Simulation summary

HSE06 on r²SCAN geometries predicts that the recoil ejection of O from the surface of aminated monoclinic HfO2(001) with 3.8 bridging NH2 and 3.8 bridging OH per nm² (O recoil perpendicular to and away from the surface, site 2.63 Å below the outermost atom, 3 O–Hf surface bonds, cell area 1.06 nm², 0 K) (remark: not checked against measurements) has a frozen-geometry removal energy E_rem of neutral O of 9.49 eV.

RPBE on r²SCAN geometries gives the recoil ejection of GeCl3 from the surface of clean Ge(100)-p(2×2) buckled-dimer surface after addition of 9.4 Cl atoms per nm² (whole GeCl3 group kicked along the outward surface normal, 1 Ge–Ge bond to the surface, group's Ge atom 1.39 Å below the topmost atom, 1.28 nm² cell, 0 K) (remark: the same calculation in r2SCAN missed its lab check on differences between elements' cohesive energies) a frozen-geometry removal energy E_rem of neutral GeCl3 of 1.34 eV.

DFT (r2SCAN) predicts that the recoil ejection of H from the surface of amorphous SiO2 with free surface OH in reconstructed form, with HCl added at 2.8 per nm² (kick along the outward normal to the H atom and not to its ligands, which has 1 H-Cl bond to the surface or its ligands and lies 0.90 Å below the highest atom, 1.45 nm² cell at 0 K) (remark: not checked against measurements; a learned potential made the glass) has a frozen-geometry removal energy E_rem of neutral H of 4.66 eV.

HSE06 on r²SCAN geometries gives the recoil ejection of ZrF2 from the surface of fluorinated monoclinic ZrO2(001) with 7.5 bridging F per nm² (outward normal recoil on the ZrF2 moiety as a whole, bridging ligands shared with neighbours included, surface coordination 4 Zr-O/2 F-Zr, Zr 1.14 Å down from the highest atom, 1.07 nm² surface cell, 0 K) (remark: not checked against measurements) a frozen-geometry removal energy E_rem of neutral ZrF2 of 16.78 eV.

HSE06 on r²SCAN geometries predicts that the recoil ejection of SiBr from the surface of clean Si(100)-p(2×2) buckled-dimer surface after addition of 5.1 Br atoms per nm² (center-of-mass impulse on SiBr along the outward normal, with its Si atom 2.10 Å below the highest atom and 3 Si-Si bonds to the substrate, cell area 1.18 nm², T = 0 K) (remark: the same calculation in r2SCAN missed its lab check on differences between elements' cohesive energies) has a frozen-geometry removal energy E_rem of neutral SiBr of 6.16 eV.

RPBE on r²SCAN geometries predicts that the recoil ejection of WH from the surface of initially bare W(110), then modified (added H: 10.6 per nm²) (kick along the outward normal to the group WH as a whole with ligands that it shared with its neighbours, which has 10 W-W, 2 W-H and 2 H-W bonds to the surface and whose W lies 1.06 Å below the highest atom, 0.85 nm² cell at 0 K) (remark: the same calculation in r2SCAN missed its lab check on differences between elements' cohesive energies) has a frozen-geometry removal energy E_rem of neutral WH of 9.69 eV.

DFT (r2SCAN) predicts that the recoil ejection of Br from the surface of initially clean Mo(110) with 3.6 Br atoms added per nm² (bromine at the very top of the slab, attached through 3 Br–Mo bonds, recoiling perpendicularly outward, 0 K, 0.84 nm² cell) (remark: this method missed its lab check on differences between elements' cohesive energies) has a frozen-geometry removal energy E_rem of neutral Br of 4.16 eV.

RPBE on r²SCAN geometries gives the recoil ejection of F from the surface of initially clean Al(110) with 13.3 F atoms added per nm² (T = 0 K, cell area A = 0.90 nm², outward recoil ⊥ surface, outermost F bound to 1 surface Al) (remark: the same calculation in r2SCAN missed its lab check on differences between elements' cohesive energies) a frozen-geometry removal energy E_rem of neutral F of 6.75 eV.

DFT (r2SCAN) predicts that the recoil ejection of Cl from the surface of hydroxylated α-Al2O3(0001), with 15.3 bridging OH per nm², then modified (OH replaced by Cl: 0.7 per nm²) (T = 0 K, cell area A = 1.37 nm², outward recoil ⊥ surface, outermost Cl bound to 1 surface Al) (remark: not checked against measurements) has a frozen-geometry removal energy E_rem of neutral Cl of 5.30 eV.

RPBE on r²SCAN geometries gives the recoil ejection of GaF from the surface of OH-terminated a-InGaZnO4, reconstructed, with 6.9 F/nm² substituted for OH (kick along the outward normal to the group GaF as a whole with ligands that it shared with its neighbours, which has 3 Ga-O, 1 Ga-F and 1 F-In bonds to the surface and whose Ga lies 1.70 Å below the highest atom, 1.16 nm² cell at 0 K) (remark: not checked against measurements; a learned potential made the glass) a frozen-geometry removal energy E_rem of neutral GaF of 7.24 eV.

r²SCAN+rVV10 on r²SCAN geometries gives the recoil ejection of Cl from the surface of initially bare Cu(100), then modified (added Cl: 7.9 per nm²) (kick along the outward normal to the Cl atom, which has 4 Cl-Cu bonds to the surface and is outermost, 1.01 nm² cell at 0 K) (remark: the same calculation in r2SCAN missed its lab check on differences between elements' cohesive energies) a frozen-geometry removal energy E_rem of neutral Cl of 3.47 eV.

PBEsol on r²SCAN geometries gives the recoil ejection of Ge from the surface of clean (100) surface of Si0.5Ge0.5 with a p(2×2) arrangement of buckled dimers (Ge recoil perpendicular to and away from the surface, site 0.05 Å below the outermost atom, 3 Ge–Si surface bonds, cell area 1.22 nm², 0 K) (remark: not checked against measurements) a frozen-geometry removal energy E_rem of neutral Ge of 5.92 eV.